First-principles data

Cl on an outer site of N in free-standing monolayer MoSi2N4 was studied in r2SCAN+rVV10 (remark: an unsure charge correction; such values missed their lab check), where its ε(0/+2) − Ev equals -0.46 eV, its Ec − ε(0/+2) equals 2.36 eV, its charge-state transition energy E(+2/0) on the absolute vacuum scale equals -5.93 eV, its ε(−2/−1) − Ev equals 2.39 eV, its Ec − ε(−2/−1) equals -0.48 eV and its charge-state transition energy E(-1/-2) on the absolute vacuum scale equals -3.09 eV.

Within r²SCAN, Rh (Fm-3m) (under a constant hydrostatic pressure of 8 GPa, in shear on (111) along [11-2], other stresses relaxed, stress and strain counted from the hydrostatic state) is found to have an ε⊥ (normal to the slip plane) at shear strain γ = 17.5% of 2.2 %.

the argon–cadmium neutral-atom pair in isolation (lowest electronic state found, relative to the separated-atom limit) was studied in scalar-relativistic LDA (remark: not checked against measurements), where its interaction energy at a separation of 3.5 Å equals -0.041 eV.

Sn-doped monoclinic HfO2 (P21/c) with 6.25% of cation sites doped and uncompensated O vacancies on 3.12% of O sites (stress-free, Hf30Sn2O62 SQS supercell, one configuration) was studied in PBEsol (remark: not checked against measurements), where its shortest lattice parameter of the pseudocubic cell equals 5.076 Å, its intermediate pseudocubic lattice parameter equals 5.172 Å and its long-axis lattice parameter of the pseudocubic cell equals 5.279 Å.